scheelite-type NaNdW2O8 (I-4, No. 82) was studied in DFT (r2SCAN), where its theoretical density equals 6.85 g/cm³ and its energy relative to the most stable decomposition products equals -30 meV/atom. AgSc7Hf16N16 (Fmmm) was studied in DFT (r2SCAN), where its theoretical density equals 10.32 g/cm³, its energy relative to the most stable decomposition products equals 219 meV/atom, its cohesive energy per atom equals 6.72 eV per atom and its N(E_F) equals 0.44 per eV per atom. Ag2BeSnSe4 (I-42m) was studied in r2SCAN+rVV10, where its theoretical density equals 5.68 g/cm³, its energy relative to the most stable decomposition products equals 54 meV/atom and its cohesive energy per atom equals 3.46 eV per atom. Within r2SCAN0, Rb16PbHg7F32 (P4/mmm, No. 123) is found to have a theoretical density of 5.17 g/cm³ and an energy relative to the most stable decomposition products of 13 meV/atom. IrAg3 (Cmmm, No. 65) was studied in DFT (r2SCAN), where its theoretical density equals 13.06 g/cm³, its energy relative to the most stable decomposition products equals 167 meV/atom, its cohesive energy per atom equals 3.77 eV per atom and its N(E_F) equals 0.56 per eV per atom. Within DFT (r2SCAN), HfCu2Si2 (I4/mmm, No. 139) is found to have a theoretical density of 8.57 g/cm³, an energy relative to the most stable decomposition products of 21 meV/atom, a cohesive energy per atom of 5.09 eV per atom and a N(E_F) of 0.21 per eV per atom. Cu12VAs3S16 (R3c, No. 161) was studied in DFT (r2SCAN), where its theoretical density equals 4.45 g/cm³, its energy relative to the most stable decomposition products equals 22 meV/atom and its cohesive energy per atom equals 3.74 eV per atom. Within r2SCAN+rVV10, Pd5S2 (C2/c, No. 15) is found to have a theoretical density of 9.43 g/cm³, an energy relative to the most stable decomposition products of 52 meV/atom, a cohesive energy per atom of 4.31 eV per atom and a N(E_F) of 0.54 per eV per atom. CaSc35Sb18P18 (P3m1) was studied in DFT (r2SCAN), where its theoretical density equals 4.54 g/cm³, its energy relative to the most stable decomposition products equals 33 meV/atom, its cohesive energy per atom equals 4.84 eV per atom and its N(E_F) equals 0.26 per eV per atom. Zr3InN (Pm-3m, No. 221) was studied in DFT (r2SCAN), where its theoretical density equals 7.29 g/cm³, its energy relative to the most stable decomposition products equals 98 meV/atom, its cohesive energy per atom equals 5.81 eV per atom and its N(E_F) equals 0.81 per eV per atom. Within DFT (r2SCAN), Ag2Mo2O7 (P-1) is found to have a theoretical density of 5.79 g/cm³, an energy relative to the most stable decomposition products of -4 meV/atom and a cohesive energy per atom of 4.95 eV per atom. Within DFT (r2SCAN), Cd2Sn2As3N (C2, No. 5) is found to have a theoretical density of 5.95 g/cm³, an energy relative to the most stable decomposition products of 108 meV/atom, a cohesive energy per atom of 2.81 eV per atom and a N(E_F) of 0.00 per eV per atom. Within r2SCAN+rVV10, Hg2GeTe4 (I-42m) is found to have a theoretical density of 6.85 g/cm³, an energy relative to the most stable decomposition products of 23 meV/atom and a cohesive energy per atom of 2.31 eV per atom. CrVSe3 (P21/m, No. 11) was studied in r2SCAN+rVV10, where its theoretical density equals 5.68 g/cm³, its energy relative to the most stable decomposition products equals 17 meV/atom and its cohesive energy per atom equals 4.27 eV per atom. Within DFT (r2SCAN), AgCd2 (Fm-3m, No. 225) is found to have a theoretical density of 8.01 g/cm³, an energy relative to the most stable decomposition products of 106 meV/atom, a cohesive energy per atom of 1.62 eV per atom and a N(E_F) of 0.40 per eV per atom. B2 LuZn was studied in DFT (r2SCAN), where its theoretical density equals 9.63 g/cm³, its energy relative to the most stable decomposition products equals -66 meV/atom, its cohesive energy per atom equals 3.28 eV per atom and its N(E_F) equals 0.63 per eV per atom. Within HSEsol, LiAg4Zn7In4Te16 (I-4, No. 82) is found to have a theoretical density of 5.83 g/cm³ and an energy relative to the most stable decomposition products of 32 meV/atom. Within DFT (r2SCAN), Ti8H (P-3m1, No. 164) is found to have a theoretical density of 4.55 g/cm³, an energy relative to the most stable decomposition products of 48 meV/atom, a cohesive energy per atom of 4.47 eV per atom and a N(E_F) of 1.05 per eV per atom. Ag5In2 (Cccm) was studied in DFT (r2SCAN), where its theoretical density equals 9.52 g/cm³, its energy relative to the most stable decomposition products equals 22 meV/atom, its cohesive energy per atom equals 2.77 eV per atom and its N(E_F) equals 0.31 per eV per atom. D022-ScAl3 was studied in r2SCAN+rVV10, where its theoretical density equals 2.99 g/cm³, its cohesive energy per atom equals 4.24 eV per atom and its N(E_F) equals 0.469 per eV per atom. Experiment gives ScAl3 (Pm-3m) a density of 3.032 g/cm³ (X-ray density). Within optB86b-vdW, Na2TiP2 (Ibam) is found to have a theoretical density of 2.20 g/cm³ and an energy relative to the most stable decomposition products of 136 meV/atom. Tl4Nb4O13 (Pmma, No. 51) was studied in r2SCAN+rVV10, where its theoretical density equals 7.82 g/cm³, its energy relative to the most stable decomposition products equals -2 meV/atom and its cohesive energy per atom equals 5.79 eV per atom. Ti3Rh2Cd3 (P-62m) was studied in DFT (r2SCAN), where its theoretical density equals 8.29 g/cm³, its energy relative to the most stable decomposition products equals 32 meV/atom, its cohesive energy per atom equals 3.94 eV per atom and its N(E_F) equals 0.53 per eV per atom. Within DFT (r2SCAN), Sr4ZrN4 (P-1, No. 2) is found to have a theoretical density of 4.65 g/cm³, an energy relative to the most stable decomposition products of -50 meV/atom and a cohesive energy per atom of 4.68 eV per atom.